DFT results

According to r2SCAN+rVV10, a 6-atom ruthenium nucleus on the clean monoclinic WO3(001) surface (lowest total energy among the structures sampled, no cluster-surface reaction) (remark: this method missed its lab check) has an energy gain per atom on clustering of isolated adatoms (positive if clustering is favourable) of 1.00 eV, a formation energy per atom with respect to bulk metal of 2.07 eV, a per-atom atomisation energy of the adsorbed cluster into gas-phase atoms, leaving the clean slab of 4.60 eV, a dissociation energy into adsorbed 4-atom and 2-atom clusters of 2.26 eV and a dissociation energy into adsorbed 3-atom and 3-atom clusters of 3.43 eV.